The reaction Si-O + H2O → Si-OH + H-O of one molecule with one Si-O bond in CH$_{2}$-bridged OSG (SiCOH) with CH$_{2}$ at 25% of the bridging sites (modeled as Si$_{32}$C$_{16}$O$_{48}$H$_{32}$) (attack at the Si of one SiO3C1 unit, 1.63 Å bond picked for low saddle-point energy, leaving O shared by 2 Si with a bridging angle of 138°) was studied in PBE0-D3(BJ) on r2SCAN+rVV10 geometries (remark: not checked against measurements; the glass is a bond-switching model), where its energy of the molecule beside the bond before it reacts (relative to the free gas and the empty glass) equals -0.49 eV. Within PBE0-D3(BJ) on r2SCAN+rVV10 geometries, the reaction Si-CH3 + H2 → Si-H + CH4 of one molecule with one Si-CH3 bond in a-SiC:H with 42 at.% H (modeled as Si$_{40}$C$_{44}$H$_{60}$) (at one 1.88 Å bond picked for a low transition state and for a low product, with the attacked Si bonded to 2 C and 2 Si, and the leaving C to 3 H and 1 Si at angles of 108°, 109° and 114° to the bond) (remark: not checked against measurements; the glass is a bond-switching model) is found to have an energy of the molecule beside the bond before it reacts (relative to the free gas and the empty glass) of 0.47 eV. The reaction Al-O + H2 → Al-H + H-O of one molecule with one Al-O bond in glassy Al$_{2}$O$_{3}$ (one bond chosen for a low-lying TS, d(Al–O) = 1.72 Å, ∠Al–O–Al = 127° and 148° from this bond, 4 O on the attacked Al, 3 Al on the leaving O) was studied in r2SCAN on r2SCAN+rVV10 geometries (remark: not checked against measurements; a learned potential made the glass; other bonds change too; the search is unsure in glasses with a metal; includes a lasting rearrangement of the glass), where its energy of the molecule beside the bond before it reacts (relative to the free gas and the empty glass) equals 0.41 eV. The reaction B-N + H2 → B-H + H-N of one molecule with one B-N bond in sp²-hybridized amorphous BN (a single typical 1.45 Å bond between the attacked B (bound to 3 N) and the leaving N (bound to 3 B, angles to the bond 116° and 130°)) was studied in r2SCAN+rVV10 (remark: not checked against measurements; the glass is a bond-switching model), where its energy of the molecule beside the bond before it reacts (relative to the free gas and the empty glass) equals 1.27 eV. The reaction Si-C + H2 → Si-H + H-C of one molecule with one Si-C bond in amorphous SiOCN with 11 at.% H (Si$_{40}$O$_{40}$N$_{18}$C$_{10}$H$_{14}$ model) (at one 1.93 Å bond picked as typical, with the attacked Si bonded to 1 O, 1 N and 2 C, and the leaving C to 4 Si at angles of 102°, 107° and 113° to the bond) was studied in PBE0-D3(BJ) on r2SCAN+rVV10 geometries (remark: not checked against measurements; the glass is a bond-switching model), where its energy of the molecule beside the bond before it reacts (relative to the free gas and the empty glass) equals 1.65 eV. The reaction Si-N + HF → Si-F + H-N of one molecule with one Si-N bond in hydrogenated a-SiCN containing 39 atom % H (Si$_{36}$N$_{22}$C$_{28}$H$_{54}$ supercell) (at one 1.77 Å bond picked for a low transition state, with the attacked Si bonded to 1 H and 3 N, and the leaving N to 1 H and 2 Si at angles of 114° and 126° to the bond) was studied in rev-vdW-DF2 on r2SCAN+rVV10 geometries (remark: not checked against measurements; the glass is a bond-switching model), where its energy of the molecule beside the bond before it reacts (relative to the free gas and the empty glass) equals -0.69 eV. Within PBE0-D3(BJ) on r2SCAN+rVV10 geometries, the reaction Si-CH3 + HCl → Si-Cl + CH4 of one molecule with one Si-CH3 bond in organosilicate glass (SiCOH) with one methyl group to each Si (modelled as Si22C22O33H66) (at one 1.85 Å bond picked for a low transition state, with the attacked Si bonded to 2 O and 2 C, and the leaving C to 3 H and 1 Si at angles of 111°, 111° and 113° to the bond) (remark: not checked against measurements; the glass is a bond-switching model) is found to have an energy of the molecule beside the bond before it reacts (relative to the free gas and the empty glass) of -0.35 eV. Within rev-vdW-DF2 on r2SCAN+rVV10 geometries, the reaction Si-O + HF → Si-F + H-O of one molecule with one Si-O bond in amorphous SiO2 of low density (at one 1.62 Å bond picked for a low transition state, with the attacked Si bonded to 4 O, and the leaving O to 2 Si at an angle of 129° to the bond) (remark: not checked against measurements; the glass is a bond-switching model) is found to have an energy of the molecule beside the bond before it reacts (relative to the free gas and the empty glass) of -0.35 eV. Within r2SCAN on r2SCAN+rVV10 geometries, the reaction P-O + H2 → P-H + H-O of one molecule with one P-O bond in BPSG oxide with atomic ratios B/Si = 3/14 and P/Si = 2/14 (simulation cell Si$_{28}$B$_{6}$P$_{4}$O$_{75}$) (single representative site, bond length 1.56 Å, bond angle 147° at the leaving O, nearest neighbors 4 O for the attacked P and 1 P and 1 Si for the leaving O) (remark: not checked against measurements; the glass is a bond-switching model) is found to have an energy of the molecule beside the bond before it reacts (relative to the free gas and the empty glass) of -0.03 eV. The reaction Si-C + NH3 → Si-NH2 + H-C of one molecule with one Si-C bond in hydrogenated a-SiCN containing 21 atom % H (Si$_{46}$N$_{32}$C$_{26}$H$_{28}$ supercell) (one representative site, d(Si–C) = 1.9 Å, attacked Si bound to 2 N + 2 C, leaving C to 2 H + 2 Si, ∠Si–C–X = 107°, 110°, 112°) was studied in rev-vdW-DF2 on r2SCAN+rVV10 geometries (remark: not checked against measurements; the glass is a bond-switching model; other bonds change too; this glass's gap and easiest reactions may be those of defects), where its energy of the molecule beside the bond before it reacts (relative to the free gas and the empty glass) equals 1.80 eV. The reaction Se-Se + HF → Se-F + H-Se of one molecule with one Se-Se bond in glassy GeSe$_{2}$ (at one 2.36 Å bond picked as typical, with the attacked Se bonded to 1 Se and 1 Ge, and the leaving Se to 1 Ge and 1 Se at an angle of 98° to the bond) was studied in r2SCAN+rVV10 (remark: not checked against measurements; a learned potential made the glass), where its energy of the molecule beside the bond before it reacts (relative to the free gas and the empty glass) equals -0.39 eV. Within r2SCAN+rVV10, the reaction Si-F + HF → Si-F + HF of one molecule with one Si-F bond in fluorosilicate glass (SiOF) with 7% F (modelled as Si36F8O68) (at one 1.58 Å bond picked for a low transition state, with the attacked Si bonded to F at 1.58, O at 1.60, O at 1.61 and O at 1.61 Å, and the leaving F to Si at 1.58 Å, the 2nd of 2 such) (remark: not checked against measurements; the glass is a bond-switching model) is found to have an energy of the molecule beside the bond before it reacts (relative to the free gas and the empty glass) of -0.47 eV. Within PBE0-D3(BJ) on r2SCAN+rVV10 geometries, the reaction Hf-O + H2O → Hf-OH + H-O of one molecule with one Hf-O bond in glassy Hf$_{2}$Si$_{2}$O$_{5}$N$_{2}$ (at one 1.89 Å bond picked as typical, with the attacked Hf bonded to 3 O and 2 N, and the leaving O to 1 Si and 1 Hf at an angle of 157° to the bond) (remark: not checked against measurements; a learned potential made the glass; the search is unsure in glasses with a metal) is found to have an energy of the molecule beside the bond before it reacts (relative to the free gas and the empty glass) of -0.39 eV. The reaction Si-H + HF → Si-F + H2 of one molecule with one Si-H bond in a-SiN:H with 20 at.% H (Si$_{44}$N$_{62}$H$_{26}$ model) (one bond (1.47 Å) selected as representative, nearest neighbors of the attacked Si: H 1.47 Å, N 1.72 Å, N 1.75 Å, N 1.85 Å, leaving H bonded to 1 Si) was studied in r2SCAN on r2SCAN+rVV10 geometries (remark: not checked against measurements; the glass is a bond-switching model; other bonds change too), where its energy of the molecule beside the bond before it reacts (relative to the free gas and the empty glass) equals -0.02 eV. The reaction Si-H + H2 → Si-H + H2 of one molecule with one Si-H bond in a-Si:H with 10 at.% H (H$_{12}$Si$_{108}$ model) (at a 1.5 Å bond chosen as representative, where the Si under attack has one H neighbor at 1.50 Å and three Si at 2.38, 2.39 and 2.41 Å, and the leaving H is bound to 1 Si) was studied in r2SCAN+rVV10 (remark: not checked against measurements; a learned potential made the glass; some cells of the glass have a lower form), where its energy of the molecule beside the bond before it reacts (relative to the free gas and the empty glass) equals 0.13 eV. The reaction B-O + H2O → B-OH + H-O of one molecule with one B-O bond in borosilicate glass (BSG) with 4 B atoms per 15 Si atoms (Si$_{30}$B$_{8}$O$_{72}$ cell) (one site chosen for a low-lying TS, bond length 1.36 Å, attacked B neighbors: 3 O, leaving O neighbors: 1 B + 1 Si, B–O–Si angle: 141°) was studied in rev-vdW-DF2 on r2SCAN+rVV10 geometries (remark: not checked against measurements; the glass is a bond-switching model), where its energy of the molecule beside the bond before it reacts (relative to the free gas and the empty glass) equals -0.48 eV. Within rev-vdW-DF2 on r2SCAN+rVV10 geometries, the reaction Si-O + HF → Si-F + H-O of one molecule with one Si-O bond in glassy Si$_{4}$O$_{5}$N$_{2}$ (one representative site, d(Si–O) = 1.61 Å, ∠Si–O–Si = 167°, attacked Si bound to 2 O + 2 N, leaving O to 2 Si) (remark: not checked against measurements; a learned potential made the glass) is found to have an energy of the molecule beside the bond before it reacts (relative to the free gas and the empty glass) of -0.31 eV. The reaction Mg-O + H2O → Mg-OH + H-O of one molecule with one Mg-O bond in glassy MgAl$_{2}$O$_{4}$ (at one 2.14 Å bond picked for a low product, with the attacked Mg bonded to 5 O, and the leaving O to 2 Al and 2 Mg at angles of 106°, 116° and 130° to the bond) was studied in rev-vdW-DF2 on r2SCAN+rVV10 geometries (remark: not checked against measurements; a learned potential made the glass; other bonds change too; the search is unsure in glasses with a metal; includes a lasting rearrangement of the glass), where its energy of the molecule beside the bond before it reacts (relative to the free gas and the empty glass) equals -0.30 eV. Within r2SCAN+rVV10, the reaction Si-OH + H2O → Si-OH + H2O of one molecule with one Si-OH bond in amorphous SiO2 with one OH group to six Si (modelled as Si36O75H6) (at one 1.62 Å bond picked for a low product, with the attacked Si bonded to 4 O, and the leaving O to 1 H and 1 Si at an angle of 116° to the bond) (remark: not checked against measurements; the glass is a bond-switching model) is found to have an energy of the molecule beside the bond before it reacts (relative to the free gas and the empty glass) of -0.09 eV. The reaction Zr-O + H2O → Zr-OH + H-O of one molecule with one Zr-O bond in glassy ZrO$_{2}$ (single site chosen for a low-energy product: bond length 1.96 Å, Zr under attack with 6 O neighbors, departing O with 2 Zr neighbors and a bond angle of 146°) was studied in rev-vdW-DF2 on r2SCAN+rVV10 geometries (remark: not checked against measurements; a learned potential made the glass; other bonds change too; the search is unsure in glasses with a metal), where its energy of the molecule beside the bond before it reacts (relative to the free gas and the empty glass) equals -0.67 eV. The reaction Si-O + HBr → Si-Br + H-O of one molecule with one Si-O bond in glassy Si$_{2}$N$_{2}$O (one representative site, d(Si–O) = 1.64 Å, ∠Si–O–Si = 126°, attacked Si bound to 1 O + 3 N, leaving O to 2 Si) was studied in rev-vdW-DF2 on r2SCAN+rVV10 geometries (remark: not checked against measurements; a learned potential made the glass), where its energy of the molecule beside the bond before it reacts (relative to the free gas and the empty glass) equals 0.30 eV. Within PBE0-D3(BJ) on r2SCAN+rVV10 geometries, the reaction P-O + H2 → P-H + H-O of one molecule with one P-O bond in glassy phosphosilicate network of composition Si$_{32}$P$_{4}$O$_{74}$ with 0.125 P atoms per Si (one site chosen for a low-lying TS, bond length 1.55 Å, attacked P neighbors: 4 O, leaving O neighbors: 1 P + 1 Si, P–O–Si angle: 147°) (remark: not checked against measurements; the glass is a bond-switching model) is found to have an energy of the molecule beside the bond before it reacts (relative to the free gas and the empty glass) of -0.03 eV. Within r2SCAN on r2SCAN+rVV10 geometries, the reaction B-N + H2 → B-H + H-N of one molecule with one B-N bond in amorphous SiBCN with 8 at.% H (Si$_{28}$B$_{24}$N$_{54}$C$_{8}$H$_{10}$ model) (for cleavage of an individual 1.55 Å B–N bond chosen for a low-lying transition state, target B bearing 3 N, departing N shared by 2 B and 1 Si at 105° and 118° to that bond) (remark: not checked against measurements; the glass is a bond-switching model; this glass's gap and easiest reactions may be those of defects) is found to have an energy of the molecule beside the bond before it reacts (relative to the free gas and the empty glass) of -0.06 eV. Within r2SCAN on r2SCAN+rVV10 geometries, the reaction Si-O + NH3 → Si-NH2 + H-O of one molecule with one Si-O bond in porous organosilicate glass (SiCOH) with a CH3:Si ratio of 2:3 (Si$_{27}$C$_{18}$O$_{45}$H$_{54}$ model) (at one 1.63 Å bond in a bridge with Si–O–Si angle 138°, chosen for an energetically low product, nearest neighbours 3 O and 1 C for the attacked Si and 2 Si for the leaving O) (remark: not checked against measurements; the glass is a bond-switching model) is found to have an energy of the molecule beside the bond before it reacts (relative to the free gas and the empty glass) of -0.22 eV.